formula & case & functional & remark & integrated IR absorption intensity per cell, polarised along the surface normal [km/mol] \\
\hline
amorphous SiO2 with a surface OH density of 4.1 nm⁻² & band of the skeletal bend at N bonded to two C and Hf (mixed with the skeletal bend at Hf bonded to two N and two O; one mode per cell) at the reacting site before the step O-H* + (O)2Hf(NEtMe)2* → (O)3Hf(NEtMe)* + HNEtMe (earlier: Hf(NEtMe)4 binds at O-H and loses NEtMe as HNEtMe, then the grafted group loses NEtMe as HNEtMe to another O-H), computational cell 1.5 nm² in area & DFT (PBEsol) & not checked against measurements; one small patch, and a learned potential made the glass & 4.3 \\
amorphous InGaZnO4 with a surface OH density of 6.9 nm⁻² & band of the bend of OH bonded to Ga and In (mixed with the Hf-O stretch of OH bonded to Hf and In; the lower in wavenumber of 2 such; one mode per cell) at the reacting site before the step O-H* + O-HfCl3* → (O)2HfCl2* + HCl (earlier: HfCl4 binds at O-H and loses Cl as HCl), computational cell 1.2 nm² in area & DFT (PBEsol) & not checked against measurements; one small patch, and a learned potential made the glass & 2.8 \\
β-Si3N4(10-10) with 4.5 NH2/nm² and 4.5 NH/nm² & band of the Hf-Cl stretch of Cl bonded to Hf (the lower in wavenumber of 2 such; one mode per cell) at the reacting site after the step N-H* + HfCl4 → N-HfCl3* + HCl, computational cell 1.3 nm² in area & r2SCAN+rVV10 & not checked against measurements; the product may have lower forms; less sure, as it couples to atoms that were held & 0.3 \\
otherwise H-covered Si(111) & band of the Si-H stretch of SiH bonded to three Si (one mode per cell) at the reacting site after the step Si2H6(g) → Si2H5* + H* (at two neighbouring top atoms (bare Si and bare Si)), 1.2 nm² cell & rev-vdW-DF2 & not checked against measurements; the product may have lower forms & 9.3 \\
bare Ru(0001) & band of the C-H stretch of CH3 bonded to N (mixed with the antisymmetric C-H stretch of CH3 bonded to N; the 3rd highest in wavenumber of 7 such; one mode per cell) at the reacting site after the step Ta(NMe2)5 → Ta(NMe2)4* + NMe2*, 1.0 nm² cell & rev-vdW-DF2 & not checked against measurements; the product may have lower forms & 13 \\